Calculated properties

According to RPBE, intergranular diffusion of silicon along the Σ5(210)[001] symmetrical tilt boundary of bcc molybdenum (remark: the same calculation in r2SCAN missed its lab check) has an energy of the substitutional Si above the most stable state of Si there of 0.00 eV, an energy of the pair of substitutional Si and a vacancy on Mo sites above the most stable state of Si there of 1.10 eV and an energy of the Si interstitial or interstitialcy above the most stable state of Si there of 1.53 eV.